## Zn3Se2S in No. 9
r²SCAN results
electronic permittivity by r2SCAN: 6.07

## KSn2I4Br in Cmcm
r²SCAN results
electronic permittivity by r2SCAN: 5.53

## chalcopyrite AgAlS2 in I-42d
r²SCAN results
electronic permittivity by r2SCAN: 5.30

## Zn2Ti3O8 in P63mc
r²SCAN results
electronic permittivity by r2SCAN: 5.25

## Be4Ga5Al3O16 in P-1
r²SCAN results
electronic permittivity by r2SCAN: 3.39

## ordered CsBa0.5Sr0.5H3 in No. 14
r²SCAN results
electronic permittivity by r2SCAN: 3.02

## Na6SeS5 in No. 157
r²SCAN results
electronic permittivity by r2SCAN: 3.69

## calcium tin sulfide Ca4SnS5 in No. 12
r²SCAN results
electronic permittivity by r2SCAN: 5.71

## GaInHgSe2S2 in No. 5
r²SCAN results
electronic permittivity by r2SCAN: 6.88

## Ga3Tl2Li3K4F18 in No. 164
r²SCAN results
electronic permittivity by r2SCAN: 2.38

## potassium disulfate in No. 15
r²SCAN results
electronic permittivity by r2SCAN: 2.26

## Bi5La3O8I4Cl4 in No. 25
r²SCAN results
electronic permittivity by r2SCAN: 5.51

## lithium beryllium vanadium oxide LiBeVO4 in No. 146
r²SCAN results
electronic permittivity by r2SCAN: 3.35

## zirconium titanium oxide Zr5Ti7O24 in No. 7
r²SCAN results
electronic permittivity by r2SCAN: 5.77

## Ga2Si3O9 in No. 2
r²SCAN results
electronic permittivity by r2SCAN: 3.50

## cesium cadmium sulfide Cs2Cd3S4 in No. 68
r²SCAN results
electronic permittivity by r2SCAN: 4.40

## BeZnGe2As4 in I-4
r²SCAN results
electronic permittivity by r2SCAN: 12.16

## B6O3N4 in No. 157
r²SCAN results
electronic permittivity by r2SCAN: 3.24

## LuInB2O6 in No. 148
r²SCAN results
electronic permittivity by r2SCAN: 3.34

## Li4Ag5CuCd4In10S24 in P-4
r²SCAN results
electronic permittivity by r2SCAN: 5.77

## Bi4TeSe5 in P-3m1
r²SCAN results
electronic permittivity by r2SCAN: 15.08

## Be2SbI in No. 33
r²SCAN results
electronic permittivity by r2SCAN: 7.01

## cristobalite-type boron arsenate
r²SCAN results
electronic permittivity by r2SCAN: 2.85

## copper cadmium aluminum telluride CuCd2AlTe4 in No. 121
r²SCAN results
electronic permittivity by r2SCAN: 8.11